DFT results

Within HSE06, interstitial Ag in zinc-blende GaAs (F-43m) is found to have a nearest-neighbour Ag–Ga distance, charge state +1 of 2.61 Å.
CF4 on α-cristobalite SiO2(101) with 4.9 single silanols per nm² (0.61 intact molecules per nm²) was studied in r2SCAN+rVV10, where its adsorption-induced deformation energy of the surface equals 0.00 eV, its ΔE_def of the adsorbate equals 0.00 eV, its interaction energy between the deformed adsorbate and the deformed surface equals -0.25 eV, its adsorption energy contribution from nonlocal vdW correlation equals -0.16 eV, its ΔZPE of adsorption equals 0.01 eV and its maximum harmonic frequency of the adsorbate equals 1234 cm^-1.